DFT results

Formula & Symmetry & Theory & Magnetic moment [μB/atom] \\
\hline
Hf3Mo2C4 & C2/m & PBEsol & 0.00 \\